Computed values

Within PBEsol, HfTiAg in P4/nmm is found to have a V/N of 18.1 Å³/atom.
Within HSEsol, Al5P2Sb3 in I-4m2 is found to have a V/N of 25.0 Å³/atom.
Within AM05, NiPtCu8 in P2/m is found to have a V/N of 11.7 Å³/atom.
Li2SnSTe2 in P3m1 was studied in r2SCAN, where its V/N equals 24.1 Å³/atom.
Within r2SCAN+SOC, Ru5Pt in P-62m is found to have a V/N of 13.8 Å³/atom.
Sn3NO4F3 in R3 (external pressure of 5 GPa) was studied in PBEsol, where its V/N equals 14.3 Å³/atom.
CaAuZn2Sn in Fmm2 was studied in HSE06, where its V/N equals 21.8 Å³/atom.
PtZn2In in I-4m2 was studied in r2SCAN+SOC, where its V/N equals 15.9 Å³/atom.
ZrTa2Mo in P4/mmm was studied in LDA, where its V/N equals 17.5 Å³/atom.
Au3TaS3Te in R3m was studied in BEEF-vdW, where its V/N equals 28.5 Å³/atom.
Within HISS, Hf2GaC in R-3m (+1.5% uniaxial strain along [11-20]) is found to have a V/N of 16.2 Å³/atom.
LiLaCoCu in C2 was studied in HSE06, where its V/N equals 18.9 Å³/atom.
Within SevenNet-l3i5 (machine-learned potential), IrNiCu4 in P4/mmm is found to have a V/N of 12.2 Å³/atom.
Within PET-OMat-S (machine-learned potential), Zn3InAlSeS5 in R3 is found to have a V/N of 22.7 Å³/atom.
YScIn2N4 in P2/m was studied in TM, where its V/N equals 12.8 Å³/atom.
Sc6NiRu2Ir3 in C2/m (uniaxial [010] strain of +2%) was studied in CHGNet 0.3.0 (machine-learned potential), where its V/N equals 16.7 Å³/atom.